{"compound": "cubic U-Ni-Zn compound UNi4Zn", "space_group": "F-43m", "system": "Hf_U center, 1 out of 4", "method": "PBEsol+SOC", "substitution energy [eV]": -0.91}
{"compound": "tetragonal strontium calcium antimonide SrCaSb", "space_group": "I4/mmm", "system": "(100) surface plane, 7.2 Å thick film", "method": "r2SCAN meta-GGA", "surface energy [J/m²]": 0.73}
{"compound": "hexagonal Y-Au-Al compound YAu2Al3", "space_group": "P6/mmm", "method": "r2SCAN meta-GGA", "density of states within about 0.4 eV of the Fermi level [states/eV per atom]": 0.263}
{"compound": "Sc2Ir3Zn", "space_group": "P-3m1", "system": "(10-10) surface, 11.5 Å film", "method": "optB86b-vdW", "density of states within about 0.2 eV of the Fermi level [states/eV per atom]": 0.515}
{"compound": "tetragonal Ti-Mo-Cu compound Ti3MoCu2", "space_group": "P4/mmm", "method": "DFT (PBEsol)", "remark": "doubtful: a reported test of magnetic order or of stability may not show what is said of it", "shear modulus (Hill average) [GPa]": 43.77, "Young's modulus (Hill average) [GPa]": 119.8}
{"compound": "monoclinic calcium gold phosphide Ca2AuP", "space_group": "Cm", "method": "DFT (PBEsol)", "remark": "doubtful: it relaxed to a cell whose proportions differ from the given one's by over 8%", "shear modulus (Hill average) [GPa]": 18.95, "Young's modulus (Hill average) [GPa]": 49.44, "Poisson's ratio (Hill average)": 0.305, "longitudinal speed of sound in a polycrystal [km/s]": 3.698, "transverse speed of sound in a polycrystal [km/s]": 1.960, "elastic Debye temperature [K]": 220.4}
{"compound": "cubic Zr-Nb-Mn compound ZrNbMn2", "space_group": "Fm-3m", "method": "DFT (PBEsol)", "volume [Å³ per atom]": 14.6}
{"compound": "monoclinic indium gallium aluminum phosphide In3GaAl2P6", "space_group": "Pm", "system": "V_P× center (site 5 of 6), supercell size: 24 atoms", "method": "HSE06 hybrid DFT", "remark": "doubtful: a missing or small moment may come from starting with too little spin, or none", "calculated widest gap near the Fermi level [eV]": 0.958, "calculated gap between filled and empty levels [eV]": 0.000, "net spin moment of the cell [μB]": 0.000, "largest spin moment on one atom [μB]": 0.000}